First-principles data

gaseous RhCp(C2H4)2⁺, doublet, cation of: (cyclopentadienyl)bis(ethylene)rhodium / ωB97X-D3(BJ) / ZPVE: 5.304 eV
clean NiSi(010) (Pnma setting, b the shortest axis), Si atom (in Br3Si; bonded to 3 Br, and to Si of the surface) of reacted SiBr4 (split into Br3Si (on Ni and Si) and Br (on Si)), adsorbed at a surface density of 0.89 × 10¹⁴ per cm² / PBEsol ΔSCF on r²SCAN+rVV10 geometries (remark: its lab check passed, but had no case like this; the thin slab distorts; the surface is metastable, as it has a lower form; other products may be lower) / silicon 2p3/2 electron binding energy below the Fermi level after calibration against a single experimental peak: 101.66 eV / Si 2p3/2 relative binding energy (substrate line set to zero): 1.90 eV
gas-phase SiHF2 fragmenting into SiF2 and atomic hydrogen / CCSD(T)//ωB97X-D3(BJ) (remark: not checked against measurements) / bond dissociation energy D_0: 1.73 eV
amorphous indium gallium zinc oxide with an atomic ratio of In:Ga:Zn = 2:1:1, O atom (bonded to 1 In and 2 Ga; 3.11 Å from the defect) at an O vacancy (charge 0; the missing O was bonded to 1 In, 1 Ga and 1 Zn; nearest metals Ga at 1.5 Å, In at 1.7 Å, Zn at 2.0 Å, Ga at 3.1 Å and Zn at 3.5 Å) / HSE06 on r²SCAN geometries (remark: such values missed their lab check; a learned potential made the glass) / ¹⁷O QCC (C_Q): 4.27 MHz